## Pt2Fe3 (#139)
DFT-r2SCAN results
ε_2^inter(3 eV): 16
ε_2^inter(5 eV): 6.9

## Nb7Ta5 (#65)
DFT-r2SCAN results
ε_2^inter(0.5 eV): 40
ε_2^inter(0.75 eV): 13
ε_2^inter(1 eV): 9.1
ε_2^inter(1.25 eV): 10
ε_2^inter(1.5 eV): 10
ε_2^inter(2 eV): 11

## Ti6N (P-31m)
DFT-r2SCAN results
ε_2^inter(3 eV): 13
ε_2^inter(5 eV): 6.9

## Ru2LaAs2 (#129)
DFT-r2SCAN results
ε_2^inter(0.5 eV): 42
ε_2^inter(0.75 eV): 33
ε_2^inter(1 eV): 30
ε_2^inter(1.25 eV): 21
ε_2^inter(1.5 eV): 20
ε_2^inter(2 eV): 18